Computed values

Q: What does DFT (r2SCAN) give for Ce_Zn-doped MgZnO$_{2}$ (Pmc21) at 12.5% site fraction, 2.6×10²¹ Ce/cm³ (ordered alloy, periodic array of neutral dopants, at the undoped r2SCAN lattice, site symmetry m) (remark: not checked against measurements)?
A: The ⟨d$_{NN}$⟩ around Ce is 2.241 Å, the smallest interatomic separation between Ce and its nearest neighbors (NN) is 2.227 Å, the largest first-shell Ce–neighbor separation is 2.276 Å, the distance of Ce from the ideal lattice position is 0.11 Å, the net magnetisation per impurity atom is 1.15 Bohr magnetons and the mean NN distance d$_{NN}$ of the replaced atom (undoped host) is 1.982 Å.